When FeK6O4 (space group P63mc) is calculated with DFT-r2SCAN, the magnetic moment is 0.4 μB per atom. When MnAg7As4 (space group P-42m) (under 1 GPa) is calculated with RPBE, the magnetic moment is 0.3 μB per atom. We ran DFT-PBEsol on TaFeSr2O6 (space group P4/mmm) (+1% strain applied along the [100] axis) and found that its magnetic moment is 0.4 μB per atom. When Mn5Sr5O14 (space group P-3m1) is calculated with DFT-r2SCAN, the magnetic moment is 0.7 μB per atom.